Computed values

## KMoO2(AsO4) in Pnma
r²SCAN results
ω_max: 1012 1/cm
highest longitudinal-optic mode frequency at the Brillouin zone centre: 1012 1/cm
arithmetic mean of the phonon frequencies: 385 1/cm
Θ_D from the first moment of the phonon DOS: 739 K
largest frequency gap in the phonon band structure: 219 1/cm
ZPE: 71.7 meV/atom

## K2TeS3 in P21/c
r2SCAN+rVV10 results
ω_max: 376 1/cm
highest longitudinal-optic mode frequency at the Brillouin zone centre: 375 1/cm
arithmetic mean of the phonon frequencies: 159 1/cm
Θ_D from the first moment of the phonon DOS: 305 K
largest frequency gap in the phonon band structure: 103 1/cm
ZPE: 29.6 meV/atom

## NaLiSe in Pnma
r²SCAN results
ω_max: 386 1/cm
highest longitudinal-optic mode frequency at the Brillouin zone centre: 381 1/cm
arithmetic mean of the phonon frequencies: 196 1/cm
Θ_D from the first moment of the phonon DOS: 375 K
largest frequency gap in the phonon band structure: 72 1/cm
ZPE: 36.4 meV/atom

## artroeite (PbAl(OH)2F3)
r2SCAN+rVV10 results
ω_max: 3562 1/cm
highest longitudinal-optic mode frequency at the Brillouin zone centre: 3562 1/cm
arithmetic mean of the phonon frequencies: 639 1/cm
Θ_D from the first moment of the phonon DOS: 1227 K
largest frequency gap in the phonon band structure: 2380 1/cm
ZPE: 118.9 meV/atom

## AgPtO2 in P2/m
r²SCAN results
ω_max: 665 1/cm
highest longitudinal-optic mode frequency at the Brillouin zone centre: 665 1/cm
arithmetic mean of the phonon frequencies: 318 1/cm
Θ_D from the first moment of the phonon DOS: 611 K
largest frequency gap in the phonon band structure: 0 1/cm
ZPE: 59.2 meV/atom

## Zn2Sn2SbP3 in C2
r2SCAN+rVV10 results
ω_max: 347 1/cm
highest longitudinal-optic mode frequency at the Brillouin zone centre: 347 1/cm
arithmetic mean of the phonon frequencies: 195 1/cm
Θ_D from the first moment of the phonon DOS: 374 K
largest frequency gap in the phonon band structure: 81 1/cm
ZPE: 36.3 meV/atom

## CsGaH4 in Pnma
r²SCAN results
ω_max: 1858 1/cm
highest longitudinal-optic mode frequency at the Brillouin zone centre: 1858 1/cm
arithmetic mean of the phonon frequencies: 686 1/cm
Θ_D from the first moment of the phonon DOS: 1316 K
largest frequency gap in the phonon band structure: 924 1/cm
ZPE: 127.5 meV/atom

## BaAg2GaF8 in P-1
r²SCAN results
remark: may be too low, without LO-TO splitting
ω_max: 544 1/cm

## In3Te2Se in I4/mmm
r2SCAN+rVV10 results
ω_max: 136 1/cm
arithmetic mean of the phonon frequencies: 85 1/cm
Θ_D from the first moment of the phonon DOS: 164 K
largest frequency gap in the phonon band structure: 0 1/cm
ZPE: 15.9 meV/atom
constant-volume specific heat (Cv, 298 K): 0.217 J/(g K)

## Co2GaAl in Fm-3m
r²SCAN results
ω_max: 369 1/cm
arithmetic mean of the phonon frequencies: 239 1/cm
Θ_D from the first moment of the phonon DOS: 458 K
largest frequency gap in the phonon band structure: 54 1/cm
ZPE: 44.4 meV/atom
constant-volume specific heat (Cv, 298 K): 0.414 J/(g K)

## AgP15 in P-1
r2SCAN+rVV10 results
ω_max: 475 1/cm
arithmetic mean of the phonon frequencies: 282 1/cm
Θ_D from the first moment of the phonon DOS: 542 K
largest frequency gap in the phonon band structure: 27 1/cm
ZPE: 52.5 meV/atom
constant-volume specific heat (Cv, 298 K): 0.584 J/(g K)

## K2LiAlH6 in R-3m
r²SCAN results
ω_max: 1545 1/cm
arithmetic mean of the phonon frequencies: 660 1/cm
Θ_D from the first moment of the phonon DOS: 1266 K
largest frequency gap in the phonon band structure: 159 1/cm
ZPE: 122.7 meV/atom
constant-volume specific heat (Cv, 298 K): 1.11 J/(g K)